Simulation summary

compound	symmetry	system	functional	computed band gap [eV]
cubic Ag1 Cu1 In1 Sc1	No. 216	(1 1 0) slab, film thickness 11.5 Å	HSE06 hybrid DFT	0.00